Simulation summary

## V_O + N near the interface of a-SiO2 on a-InGaZnO4, depth in a-InGaZnO4 = 0.8 Å, relative to interface 1
hybrid DFT (HSE06) results
remark: one site in one model; a lower structure may be missing; the passivant doesn't stay bonded at the defect; includes a wider rearrangement of the stack; an unsure charge correction; its depth differs with its charge; not checked against measurements
E_bind of N (isolated-atom reference, positive = stable against loss of the atom), E_F at the amorphous InGaZnO4 VBM: 7.03 eV
binding energy with respect to atomic N (positive = exothermic binding) at E_F = E_V + E_g/2 of amorphous InGaZnO4: 4.41 eV

## V_O + N near the interface of a-Al2O3 on a-InGaZnO4, depth in a-Al2O3 = 1.2 Å, relative to interface 1
HISS results
remark: one site in one model; includes a wider rearrangement of the stack; a lower structure may be missing; not checked against measurements
energy gain on capture of a free N atom (positive if bound) without change of the charge state +2: 1.85 eV
binding energy with respect to atomic N (positive = exothermic binding) at E_F = E_V + E_g/2 of amorphous InGaZnO4: 1.85 eV
binding energy of N relative to a free N atom (positive if bound), Fermi level at the CBM of amorphous InGaZnO4: 4.99 eV

## V_O + N near the interface of a-Al2O3 on a-InGa3Zn2O8, depth in a-Al2O3 = 0.7 Å, relative to interface 1
DFT (r2SCAN) results
remark: one site in one model; a lower structure may be missing; not checked against measurements
binding energy of N relative to a free N atom (positive if bound), Fermi level at the CBM of amorphous InGa3Zn2O8: 4.01 eV

## V_O + N near the interface of a-HfO2 on a-InGa3Zn2O8, depth in a-HfO2 = 0.1 Å, relative to interface 2
hybrid DFT (HSE06) results
remark: one site in one model; includes a wider rearrangement of the stack; not checked against measurements
energy gain on capture of a free N atom (positive if bound) without change of the charge state +1: 4.24 eV

## V_O + N near the interface of a-Al2O3 on a-InGaZn4O7, depth in a-InGaZn4O7 = 1.0 Å, relative to interface 1
hybrid DFT (HSE06) results
remark: one site in one model; includes a wider rearrangement of the stack; not checked against measurements
energy gain on capture of a free N atom (positive if bound) without change of the charge state +1: 4.12 eV